Computed values

PbGeSSe (Pmn21) by revTPSS → calculated minimum direct band gap 0.386 eV
(010)-oriented GaAlIn3As5 surface (Cm), 8.4 Å film by PBE0@PBE → calculated minimum direct band gap 2.251 eV
SiGeO4 (P21) by PBE0@PBE → calculated minimum direct band gap 7.258 eV
Li3PSe4 (I-42m), (100) surface, 14.9 Å film by GGA-PBE → calculated minimum direct band gap 1.426 eV
GeSSe (P3m1), isolated sheet, 3 layers by PBEsol0 (remark: doubtful: the step to a band edge, which was taken from another method's bands, may not hold here) → calculated minimum direct band gap 1.545 eV
W2S3Se (Cm), sheet, 3 layers by PBE+D3(BJ) → calculated minimum direct band gap 1.215 eV
(100)-oriented GaSc5N6 surface (C2/m), 13.5 Å film by GGA-PBE → calculated minimum direct band gap 0.242 eV
1T-HfS2 by GLLB-SC → calculated minimum direct band gap 2.757 eV
PbSiC2 (P3m1), (11-20) surface, 3.4 Å film by PW91 → calculated minimum direct band gap 0.882 eV
(11-20)-oriented Al4P2AsSb surface (R3m), 4.1 Å film by r2SCAN+D3(BJ) → calculated minimum direct band gap 2.240 eV
(11-20)-oriented Al2GaIn2As5 surface (R3m), 8.3 Å film by GGA-PBEsol → calculated minimum direct band gap 1.251 eV
(010)-oriented MgSiSb2 surface (Pna21), 13.5 Å film by HSE06@PBE → calculated minimum direct band gap 1.531 eV
(11-20)-oriented InKS2 surface (R-3m), 5.8 Å film by HSE06@PBE → calculated minimum direct band gap 2.713 eV
(110)-oriented zinc-blende SnC surface (F-43m), 8.9 Å film, hydrogen-capped by WC → calculated minimum direct band gap 1.943 eV
SnSiO4 (Cmmm) by HSE06@PBE → calculated minimum direct band gap 4.031 eV
(11-20)-oriented In3P2As surface (P3m1), 4.2 Å film by HSE06@PBE → calculated minimum direct band gap 2.436 eV
orthorhombic CaCl2 (Pnnm) by HSE → calculated minimum direct band gap 6.985 eV [experiment: band gap = 10.5 eV (single crystal, XPS and quantum yield)]
PtS2 (P-3m1), isolated sheet, 4 layers by HSE → calculated minimum direct band gap 1.623 eV
(11-20)-oriented InScO3 surface (R3c), 5.4 Å film by r²SCAN → calculated minimum direct band gap 2.506 eV
(001)-oriented HfZrO4 surface (P2/c), 10.6 Å film by RPBE → calculated minimum direct band gap 3.321 eV
(001)-oriented scheelite-type WBaO4 surface, 6.5 Å film by rSCAN → calculated minimum direct band gap 4.921 eV
(10-10)-oriented Al5GaN6 surface (P31m), 9.4 Å film by HSE06@PBE → calculated minimum direct band gap 4.120 eV
FeOCl-type ZrNBr, isolated sheet, 2 layers by GLLB-SC → calculated minimum direct band gap 3.528 eV
Sn3MgO4 (I4mm), isolated sheet, 1 layer by HSE06@PBE → calculated minimum direct band gap 3.456 eV